Computed values

- Ga2In6Te3Se3S2 (space group No. 8): rev-vdW-DF2 mean distance from Se to its 3 nearest neighbours 2.624 Å, mean distance from Te to its 3 nearest neighbours 2.784 Å
- Hf2TiSnS8 (space group C2/m), sheet, 1 layer: DFT (r2SCAN) electron affinity 5.77 eV